Q: What does r2SCAN meta-GGA give for Zr on the Ni sublattice at the Σ9 (221)[1-10] symmetric tilt GB of CsCl-ordered NiAl (substituting on the most compressed Ni site, one solute atom per 0.74 nm²) (remark: not checked against measurements; a lower, rearranged form isn't counted)?
A: The segregation energy relative to a substitutional site in bulk NiAl (negative = favorable segregation) is -0.66 eV.